W5Si3 (pentatungsten trisilicide) (space group I4/mcm), N at a vacancy of W near W on Si's site, replacing one 8h Si atom by DFT-r2SCAN → distance from the N defect atom to the nearest W site of the perfect lattice 1.31 Å